With ωB97X-D3(BJ), we obtain for the gas-phase ligand exchange Mo(CH2CHCH2)Cp(CO)2 + SiH2I2 → MoCpI(CO)2 + SiH2ICH2CHCH2 a reacting Mo-C bond length in reactant 1 of 2.20 angstrom, a Mo–C Mayer bond order in the first reactant (reacting bond) of 1.98, a Mo Hirshfeld charge (first reactant) of 0.38 e, a d(Si–I) of the reacting bond in the second reactant of 2.41 angstrom, a Mayer bond order of the reacting Si-I bond in the second reactant of 1.18 and a Si Hirshfeld charge (reactant 2) of 0.24 e.
With ωB97X-D3(BJ), we obtain for the transition state of the gas-phase protolysis MoH2(EtCp)2 + HI → MoH2(EtCp)I + EtCpH (singlet path; EtCpH: 1-ethylcyclopentadiene) a Mo-C distance (breaking bond) of 2.15 angstrom, a Mo-C Mayer bond order (breaking bond) of 1.98, a H-I distance (breaking bond) of 1.65 angstrom, a H-I Mayer bond order (breaking bond) of 0.81, a r(Mo–I) for the bond being formed of 2.74 angstrom and a Mayer bond order of the developing molybdenum–iodine bond of 0.60.
Calculations on the product complex of the gas-phase protolysis Mo(CH2CHCH2)Cp(CO)2 + CH3CH(CH3)OH → Mo(CH3CH(CH3)O)Cp(CO)2 + CH3CHCH2 (multiplicity = 1) with ωB97X-D3(BJ) yield a r_Mo–C (bond cleaved in the reaction) of 2.31 angstrom, a Mo–C Mayer BO (bond cleaved in the reaction) of 1.33, a r_H–O (bond cleaved in the reaction) of 3.39 angstrom, a H–O Mayer BO (bond cleaved in the reaction) of 0.00, a Mo–O distance (bond formed in the reaction) of 2.03 angstrom and a Mayer bond order for the molybdenum–oxygen bond established in the course of the reaction of 0.74.